Compound	Space group	System	Method	Formation energy [eV per atom]
Y₈CdMn₇O₂₄	P-1	-	r²SCAN+U	-2.98
Pb₃Bi₂₄ThTe₁₂Se₁₂S₄	Cm	-	r²SCAN+rVV10	-0.40
ZrOsB	Pmma	-	r2SCAN	-0.70
Na₃BiTe₃	P2₁3	-	r²SCAN+rVV10	-0.80
Ra₂CdO₃	Pnma	-	r²SCAN+rVV10	-2.21
Sr₅LaV₂O₇N₃	P2₁	-	r2SCAN	-2.59
Zr₁₉N₂₀	P-3m1	-	r2SCAN	-1.87
InSbO2F4	P21/c	-	r²SCAN+rVV10	-2.30
Cs2Se2	Pbam	-	r²SCAN+rVV10	-1.18
GeSi3O7	P32	-	HSE06	-2.56
TaSi₃	C222	-	r2SCAN	-0.05
Lu₂Si₂O₇	P2₁/c	-	r2SCAN	-3.48
Tl₄Sn₃O₁₂	P-1	-	r2SCAN	-1.25
Ag₃NbSe₄	P-42m	no spin	r2SCAN	-0.46
ThP₂O₇	P2₁	-	r2SCAN	-2.97
CsRh₂Al₉	P6/mmm	-	r2SCAN	-0.45
KNb2O4	Pmma	no spin	r2SCAN	-2.56
NiAlO(AsO₄)	P-1	-	r²SCAN+U	-2.04
Ca3MgSe4	Pm-3m	-	r²SCAN+rVV10	-2.08
TiMoTc₂	Fm-3m	-	r2SCAN	-0.40
LiGe₁₀MoTe₈Se₄	P3m1	-	r²SCAN+rVV10	-0.15
In₇GeCAs₇S₃₂	P1	-	r²SCAN+rVV10	-0.25
BeHfN₂	P3m1	-	r2SCAN	-1.45
LuTi₄C₂O₄	P2/m	-	r2SCAN	-2.47